GeH4 on GaN(0001) terminated by a 3:1 mix of NH2 and NH3 on the top Ga atoms (adsorbed without dissociation, 0.95/nm²) was studied in r2SCAN+rVV10 (remark: the slab has an unscreened polarization field), where its shortest nonbonded distance from adsorbate Ge to surface N equals 3.37 Å and its largest change in Ge-H bond length on adsorption equals 0.006 Å.